Simulation summary

AlN, Mn substituting for Al, charge +1, spin 3/2, about Cs symmetry, nucleus: N with 1 Mn at 1.87 Å and 3 Al at 1.93 to 1.95 Å, 1.87 Å from the atom with the most spin, mean of 2 alike by HSE => isotropic ¹⁴N hyperfine coupling a -3.38 MHz, axial ¹⁴N hyperfine coupling b (A∥ = a + 2b) -2.57 MHz, quadrupole coupling eQVzz/h of ¹⁴N 2.22 MHz, field-gradient asymmetry η 0.20, net spin on the atom (in its Voronoi cell) -0.085 electrons, net s spin on the atom (in its PAW sphere) -0.005 electrons
GaN, Ca substituting for Ga next to As substituting for N, charge +2, spin 1/2, about C1 symmetry, nucleus: N with 3 Ga at 1.89 to 1.94 Å and 1 Ca at 2.17 Å, 3.13 Å from the atom with the most spin by r2SCAN on HSE06 geometries (remark: in a test radical the isotropic part was over 25% off the all-electron value) => isotropic ¹⁴N hyperfine coupling a 10.9 MHz, axial ¹⁴N hyperfine coupling b (A∥ = a + 2b) 4.78 MHz
BN (space group F-43m), Mg on B's site next to a vacancy of B, charge -1, spin 1/2, about C1 symmetry, nucleus: N with 3 B at 1.48 to 1.51 Å, 2.8 Å from the atom with the most spin by DD-PBE0 on HSE06 geometries (remark: the ground state is unsure) => isotropic ¹⁴N hyperfine coupling a 23.1 MHz, axial ¹⁴N hyperfine coupling b (A∥ = a + 2b) 10.5 MHz, quadrupole coupling eQVzz/h of ¹⁴N -1.59 MHz, net spin on the atom (in its Voronoi cell) 0.190 electrons
beta-Si3N4 (space group P63/m), Hf on Si's site next to P on Si's site, charge 0, spin 1/2, about C1 symmetry, nucleus: N with 1 P at 1.57 Å, 1 Si at 1.72 Å and 1 Hf at 2.04 Å, 2.04 Å from the atom with the most spin by r2SCAN on HSE06 geometries (remark: this charge is never the stable one; in a test radical the isotropic part was over 25% off the all-electron value) => isotropic ¹⁴N hyperfine coupling a 25.0 MHz, axial ¹⁴N hyperfine coupling b (A∥ = a + 2b) 0.75 MHz
monoclinic ZrO2, N substituting for O next to Mg substituting for Zr, charge +2, spin 1/2, on the O site with 3 Zr at a mean 2.09 Å, about C1 symmetry, nucleus: N with 2 O at 1.31 to 1.36 Å, 1 Mg at 2.03 Å and 1 Zr at 2.63 Å, part of the defect and with the most spin by HSE => isotropic ¹⁴N hyperfine coupling a 28.6 MHz, axial ¹⁴N hyperfine coupling b (A∥ = a + 2b) 34.1 MHz, quadrupole coupling eQVzz/h of ¹⁴N 4.80 MHz, field-gradient asymmetry η 0.26, net spin on the atom (in its Voronoi cell) 0.555 electrons, net s spin on the atom (in its PAW sphere) 0.017 electrons